We ran rev-vdW-DF2 on a coherently strained Al film on bare TaC(100) (remark: the same calculation in r2SCAN+rVV10 missed its lab check on wetting) and found that its incremental formation energy per atom of layer 1 vs. unstrained bulk metal (negative values indicate wetting) is -0.06 eV, its formation energy per atom of monolayer 2 relative to the unstrained bulk metal is 0.00 eV, its formation energy per atom of monolayer 3 relative to the unstrained bulk metal is 0.22 eV, its energy per unit area to cover the bare substrate with one monolayer taken from the bulk metal is -0.10 J/m² and its −E$_{ads}$ per atom for the first monolayer, relative to free atoms (positive = bound) is 3.41 eV.